Calculations on Nb substituting for Cr in VCrFe2 [F-43m] (1 in 8) with r2SCAN meta-GGA (remark: doubtful) yield an electronic density of states near the Fermi level (within about 0.4 eV) of 0.885 states/eV per atom, a spin polarization near the Fermi level of 43.04 %, a total spin moment per cell of 26.9 μ_B and a maximum spin magnetic moment on a single atom of 2.234 μ_B.
Calculations on a La-for-Y substitution (La_Y) in Ca2YAu3 [C2/m, #12] (on 1 of 4 sublattice sites) with r2SCAN meta-GGA yield an electronic density of states near the Fermi level (within about 0.4 eV) of 0.580 states/eV per atom.
Calculations on a neutral Y-on-Mg antisite defect (Y_Mg) in MgY2Pd3Al4 [P-4m2, #115] (simulation box of 40 atoms) with DFT-LDA yield an electronic density of states near the Fermi level (within about 0.4 eV) of 0.593 states/eV per atom.
Calculations on a neutral Y-on-Ir antisite defect (Y_Ir) in Y2VIr3 [R-3m, #166] (simulation box of 24 atoms) with DFT (PBEsol) yield an electronic density of states near the Fermi level (within about 0.4 eV) of 0.649 states/eV per atom.
With DFT (PBEsol), we obtain for an Ir-for-Co substitution (Ir_Co) in Heusler NbCo2Al (on 1 of 16 sublattice sites) an electronic density of states near the Fermi level (within about 0.4 eV) of 0.567 states/eV per atom, a spin polarization near the Fermi level of 0.91 %, a total spin moment per cell of 15.69 μ_B and a maximum spin magnetic moment on a single atom of 1.085 μ_B.
With DFT (PBEsol), we obtain for Si substituting for Ga in Mn2CoGa [F-43m] (1 in 8) (remark: doubtful) an electronic density of states near the Fermi level (within about 0.4 eV) of 0.535 states/eV per atom, a spin polarization near the Fermi level of 55.09 %, a total spin moment per cell of 17.07 μ_B and a maximum spin magnetic moment on a single atom of 2.502 μ_B.
With vdW-DF2, we obtain for a Zr-for-La substitution (Zr_La) in LaIrPdAs2 [P4/nmm, #129] (on 1 of 8 sublattice sites) an electronic density of states near the Fermi level (within about 0.4 eV) of 0.441 states/eV per atom.
With r2SCAN meta-GGA, we obtain for an Al-for-Sn substitution (Al_Sn) (site 2 of 3) in Sn3SbBi3 [P-1, #2] (Al doping level: 16.7%) an electronic density of states near the Fermi level (within about 0.4 eV) of 0.498 states/eV per atom.
Calculations on a neutral missing N atom (v_N) in Ni6In2N [Fm-3m, #225] (simulation box of 36 atoms) with mBEEF (remark: doubtful: the average over energy may be far from the value at the Fermi level itself, and can even change the other way) yield an electronic density of states near the Fermi level (within about 0.4 eV) of 0.599 states/eV per atom.
Calculations on a Ge-for-Al substitution (Ge_Al) in ordered Zr3In0.5Al0.5 [Pm-3, #200] (on 1 of 4 sublattice sites) with r2SCAN meta-GGA yield an electronic density of states near the Fermi level (within about 0.4 eV) of 1.079 states/eV per atom.
With DFT (PBEsol), we obtain for V5Ga2Si [I4/mcm, #140] an electronic density of states near the Fermi level (within about 0.4 eV) of 0.617 states/eV per atom, an isotropic shear modulus μ (Hill approximation) of 97.15 GPa, a polycrystalline Young's modulus (Hill) of 247.8 GPa, an elastic constant C11 of 361.9 GPa, an elastic constant C12 of 83.60 GPa and an elastic constant C13 of 123.0 GPa.
With v2-sregTM, we obtain for a neutral Ti-on-Ir antisite defect (Ti_Ir) in TiIr2Ga [P4/mmm, #123] (simulation box of 32 atoms) an electronic density of states near the Fermi level (within about 0.4 eV) of 0.508 states/eV per atom.